Compound	Symmetry	Theory	Optical reflectivity R at 450 nm [%]	Optical reflectivity R at 550 nm [%]	Optical reflectivity R at 633 nm [%]	Optical reflectivity R at 650 nm [%]
LuPdAl	No. 189	r2SCAN	46	47	51	51
ScPt2Zn	No. 139	r2SCAN	49	49	58	60
Ba2Mg4GaSi3	No. 115	r2SCAN	47	41	37	37
Ba2Rh3IrSn4	P-4m2	r2SCAN	46	56	51	51
RhPdSb	No. 129	r2SCAN	51	59	62	62
Ag2CuAl	No. 99	r2SCAN	66	65	73	74
V2GaN	No. 160	r2SCAN	46	47	48	49
CrMnGaC	R3m	r2SCAN	51	53	58	56
La3HfN4	Cmmm	r2SCAN	23	22	18	17
Y2RhIr3P4	P-4m2	r2SCAN	40	43	44	45
SrCoP	No. 129	r2SCAN+rVV10	39	39	47	47
Hf4CN	I41md	r2SCAN	37	42	45	46
BaRu2Ga9	P6/mmm	r2SCAN	56	52	57	57
WMo2	Cmmm	r2SCAN	59	57	57	57
BaNi3As2	No. 12	r2SCAN	38	45	46	46
Y4GaTeS2	No. 10	r2SCAN	31	36	41	42
Mg2AgSn2	No. 65	r2SCAN	78	84	90	90
MoGa2	No. 63	r2SCAN	48	44	43	42
Ti2MnRu	No. 225	r2SCAN	53	53	52	52
YPd4CuAl2	No. 166	r2SCAN	50	53	66	68
CaYAu3	No. 63	r2SCAN	43	51	58	59
Sc4Pd5Al	No. 123	r2SCAN	28	44	56	59
TaNbB3	No. 63	r2SCAN	50	54	59	60
La2Zn2In3	Cmcm	r2SCAN	58	59	60	59